Simulation summary

Formula & Symmetry & System & Functional & Remark & Result \\
\hline
Ag3I2ClBr6 & C2/m, no. 12 & - & DFT-PBEsol & doubtful: the gap is so narrow that the bands may be inverted & harmonic mean of the directional hole effective masses 0.982 m₀ \\
RbCrSe2 & R-3m & - & DFT-PBEsol & - & harmonic mean of the directional hole effective masses 1.668 m₀; arithmetic mean of the Voigt and Reuss shear moduli 29.04 GPa; E_VRH 72.83 GPa; C11 93.87 GPa; C12 25.92 GPa; C13 29.64 GPa \\
ordered Sn0.8Ge0.2Te & I4, no. 79 & - & DFT-PBEsol & doubtful: the gap is so narrow that the bands may be inverted & harmonic mean of the directional hole effective masses 0.145 m₀ \\
In2AlGa3P4As2 & C2 & - & r2SCAN+SOC & - & harmonic mean of the directional hole effective masses 0.207 m₀; energy relative to the composition-weighted average of InAl2P2As and InGa2P2As in their Imm2 forms -1.175 meV atom⁻¹ \\
Zr4TiSn3O16 & Pmm2 & - & DFT-PBEsol & - & harmonic mean of the directional hole effective masses 2.078 m₀; maximum phonon frequency at Γ (simulation cell) 788.0 cm^-1 \\
AlMgZnSbO6 & R3, no. 146 & - & DFT-HSE06 & - & harmonic mean of the directional hole effective masses 2.058 m₀; energy relative to the composition-weighted average of AlZn2SbO6 and AlMg2SbO6 in their R3 forms 2.268 meV atom⁻¹ \\
InGaSe3 & Cmc2_1, no. 36 & two-dimensional crystal, 2 layers & r2SCAN+D3(BJ) & doubtful & harmonic mean of the directional hole effective masses 0.617 m₀ \\
LiAg3Cl4 & I-42m & - & WC & - & harmonic mean of the directional hole effective masses 1.304 m₀ \\
PH4Br & P4/nmm, no. 129 & two-dimensional crystal, 1 layer & rVV10 & doubtful: two programs disagree under rVV10 & harmonic mean of the directional hole effective masses 1.665 m₀ \\
SbSeCl & R-3m, no. 166 & two-dimensional crystal, 1 layer & r2SCAN+D3(BJ) & - & harmonic mean of the directional hole effective masses 0.959 m₀ \\
CuSnSbSe3 & P21/m & - & SCAN+rVV10 & - & harmonic mean of the directional hole effective masses 0.241 m₀ \\
Mg2PbMnO6 & R3, no. 146 & - & DFT-PBEsol & doubtful & harmonic mean of the directional hole effective masses 4.553 m₀ \\
NaZnHgGaO4 & I-4, no. 82 & - & DFT-PBEsol & - & harmonic mean of the directional hole effective masses 0.453 m₀; arithmetic mean of the Voigt and Reuss shear moduli 25.72 GPa; E_VRH 70.73 GPa; maximum phonon frequency at Γ (simulation cell) 628.1 cm^-1; energy relative to the composition-weighted average of NaHg2GaO4 and NaZn2GaO4 in their I-42m forms -13.61 meV atom⁻¹; Poisson's ratio νH in the Hill approximation 0.375 \\
SrPdO3 & Cmcm, no. 63 & - & DFT-r2SCAN & - & harmonic mean of the directional hole effective masses 2.143 m₀; arithmetic mean of the Voigt and Reuss shear moduli 76.93 GPa; E_VRH 197.6 GPa; Poisson's ratio νH in the Hill approximation 0.284; longitudinal sound velocity vl (polycrystalline) 6.254 km s⁻¹; transverse sound velocity vt of the polycrystalline aggregate 3.434 km s⁻¹ \\
BaCuO4 & P-1, no. 2 & - & DFT-r2SCAN & doubtful & harmonic mean of the directional hole effective masses 2.759 m₀ \\
Zr3TiNi4In2Sb2 & C2, no. 5 & - & DFT-r2SCAN & doubtful & harmonic mean of the directional hole effective masses 1.096 m₀ \\
CoI3 & C2/m, no. 12 & two-dimensional crystal, 1 layer & DFT (LDA) & - & harmonic mean of the directional hole effective masses 5.311 m₀ \\
CuSe2Cl & P2_1/c, no. 14 & - & DFT (LDA) & - & harmonic mean of the directional hole effective masses 1.159 m₀ \\
Rb2TeBr4I2 & I4/m, no. 87 & - & TASK & - & harmonic mean of the directional hole effective masses 1.258 m₀ \\
AlPS4 & C2/m, no. 12 & - & HLE16 & - & harmonic mean of the directional hole effective masses 1.577 m₀ \\
Na4BaAs2 & R-3m, no. 166 & - & r2SCAN+SOC & - & harmonic mean of the directional hole effective masses 0.384 m₀ \\
CsNiC2N2Br & I4/mmm, no. 139 & - & optPBE-vdW & - & harmonic mean of the directional hole effective masses 1.160 m₀; maximum spin magnetic moment on a single atom 1.458 μB \\
Zn6TeS5 & P31m, no. 157 & - & DFT-r2SCAN & - & harmonic mean of the directional hole effective masses 0.445 m₀; energy relative to the composition-weighted average of ZnTe and ZnS in their P63mc forms 28.27 meV atom⁻¹ \\
Cr2Cu2SbS6 & C2/m, no. 12 & - & r2SCAN+rVV10 & doubtful: the gap is so narrow that the bands may be inverted & harmonic mean of the directional hole effective masses 0.849 m₀ \\
AlPSiS & P3m1 & - & PBEsol+D3(BJ) & - & harmonic mean of the directional hole effective masses 0.606 m₀ \\
Sr2SbNO3 & Cmcm & - & DFT (LDA) & doubtful & harmonic mean of the directional hole effective masses 0.700 m₀ \\
Sc2AlP3 & C222, no. 21 & - & r2SCAN+rVV10 & - & harmonic mean of the directional hole effective masses 1.768 m₀ \\
Mg2AgInS4 & Cm & - & LMBJ & doubtful & harmonic mean of the directional hole effective masses 1.189 m₀ \\
SrAl2Te4 & P4/nbm, no. 125 & - & DFT-PBEsol & - & harmonic mean of the directional hole effective masses 0.286 m₀; arithmetic mean of the Voigt and Reuss shear moduli 17.08 GPa; E_VRH 42.59 GPa; C11 41.55 GPa; C12 18.90 GPa \\
AsSeCl & P63mc & - & mTASK & - & harmonic mean of the directional hole effective masses 0.970 m₀ \\
MgSc2MnO6 & R-3, no. 148 & - & r2SCAN+rVV10 & - & harmonic mean of the directional hole effective masses 2.383 m₀; maximum spin magnetic moment on a single atom 2.622 μB \\
Fr3HF2 & P-3m1, no. 164 & - & DFT-HSE06 & - & harmonic mean of the directional hole effective masses 6.981 m₀ \\